First-principles data

first transition state in the aqueous cleavage of the Si-Si bond of SiH3-SiH3 (a cluster model of silicon) by water, 4 further explicit waters, in pure water, associative path; at this point: Si-O forms and 2 H transfers by B3LYP-D4/C-PCM -> Si-Si distance (bond to the leaving group) 2.350 Å, magnitude of the imaginary frequency 696 cm-1, Si-O distance (forming bond) 2.006 Å, angle between the forming bond and the bond to the leaving group 90 degrees
second transition state in the aqueous oxidation of the Si-Si bond of SiH-Si at a corner of a ten-atom cage cut from silicon and capped with H, as on a (111) face (a cluster model of silicon) by H2O2 with NH3, 3 further explicit waters, etchant at 1 mol/L, its parts already together, multistep oxidation; at this point: Si-O forms, Si-Si breaks and O-O breaks by B3LYP-D4/C-PCM -> Si-Si distance (bond to the leaving group) 2.518 Å, magnitude of the imaginary frequency 292 cm-1, Si-O distance (forming bond) 2.611 Å, angle between the forming bond and the bond to the leaving group 40 degrees
second intermediate in the aqueous cleavage of the Si-Si bond of SiF3-SiF3 (a cluster model of silicon) by HF, 3 further explicit waters, etchant at 1 mol/L, associative path; at this point: with the bond broken and a new group on the center by B3LYP-D4/C-PCM -> Si-Si distance (bond to the leaving group) 3.955 Å
reactant complex of the gas-phase reaction CoCp(CO) + Si(OH)3(Si(OH)3) → Co(Si(OH)3)2Cp(CO), triplet; second reactant: a molecular model of an oxygen vacancy, which is an Si-Si bond; surface modeled: silica by ωB97X-D3(BJ) -> Si-Si distance (bond that the reaction breaks) 2.33 Å, Si-Si Mayer bond order (bond that the reaction breaks) 0.89, Co-Si distance (shorter bond that the reaction forms) 3.33 Å, Co-Si Mayer bond order (shorter bond that the reaction forms) 0.02, Co-Si distance (longer bond that the reaction forms) 3.86 Å, Co-Si Mayer bond order (longer bond that the reaction forms) 0.00
transition state in the aqueous cleavage of the Si-Si bond of Si(SiH3)F2-SiH3 (a cluster model of silicon) by water, no further explicit waters, etchant at 1 mol/L, direct path with no adduct; at this point: Si-O forms, Si-Si breaks and H transfer by B3LYP-D4/C-PCM -> Si-Si distance (bond to the leaving group) 3.141 Å, magnitude of the imaginary frequency 441 cm-1, Si-O distance (forming bond) 1.752 Å, angle between the forming bond and the bond to the leaving group 72 degrees
the transition state in the aqueous cleavage of the Si-Si bond of Si(OH)-Si at a corner of a ten-atom cage cut from silicon and capped with H, as on a (111) face (a cluster model of silicon) by acid hydrolysis with H3O⁺, 3 further explicit waters, etchant at 1 mol/L, direct path with no adduct; at this point: Si-O forms, Si-Si breaks and 3 H transfers by B3LYP-D4/C-PCM -> Si-Si distance (bond to the leaving group) 3.763 Å, magnitude of the imaginary frequency 37 cm-1, Si-O distance (forming bond) 1.692 Å, angle between the forming bond and the bond to the leaving group 163 degrees
first intermediate in the aqueous cleavage of the Si-Si bond of SiH(SiH3)(OH)-SiH3 (a cluster model of silicon) by F⁻ with NH4⁺, 3 further explicit waters, etchant at 1 mol/L, its parts already together, associative path; at this point: adduct by B3LYP-D4/C-PCM -> Si-Si distance (bond to the leaving group) 2.345 Å, Si-F distance (new bond) 2.232 Å, angle between the new bond and the bond to the leaving group 78 degrees
earliest first-order saddle point in the aqueous HF cleavage of the Si-Si linkage of SiF3-Si(OH)3, a cluster representing silicon, 3 further explicit waters, etchant at 1 mol/L, associative path; at this point: Si-F forms, Si-O forms and H transfer by B3LYP-D4/C-PCM -> Si-Si distance (bond to the leaving group) 2.339 Å, magnitude of the imaginary frequency 120 cm-1
TS-2 of aqueous HF attack cleaving the Si–Si bond in SiF3-SiH2SiH3, a silicon cluster model, 3 further explicit waters, etchant at 1 mol/L, associative path; at this point: Si-Si breaks and H transfer by B3LYP-D4/C-PCM -> Si-Si distance (bond to the leaving group) 3.389 Å, magnitude of the imaginary frequency 69 cm-1
the first transition state in the aqueous cleavage of the Si-Si bond of Si(SiH3)(OH)2-SiH3 (a cluster model of silicon) by HF, 6 further explicit waters, etchant at 1 mol/L, associative path; at this point: Si-F forms by B3LYP-D4/C-PCM -> Si-Si distance (bond to the leaving group) 2.340 Å, magnitude of the imaginary frequency 67 cm-1, Si-F distance (forming bond) 2.319 Å, angle between the forming bond and the bond to the leaving group 75 degrees
intermediate in the aqueous oxidation of the Si-Si bond of SiH2-Si on an edge of a ten-atom cage cut from silicon and capped with H, as on a (100) face (a cluster model of silicon) by H2O2 with NH3, 3 further explicit waters, etchant at 1 mol/L, its parts already together, multistep oxidation; at this point: adduct by B3LYP-D4/C-PCM -> Si-Si distance (bond to the leaving group) 2.366 Å, Si-O distance (new bond) 1.950 Å, angle between the new bond and the bond to the leaving group 85 degrees
the second intermediate in the aqueous cleavage of the Si-Si bond of SiF3-Si(SiH3)2GeH3 (a cluster model of SiGe) by OH⁻, 3 further explicit waters, etchant at 1 mol/L, associative path; at this point: adduct by B3LYP-D4/C-PCM -> Si-Si distance (bond to the leaving group) 2.422 Å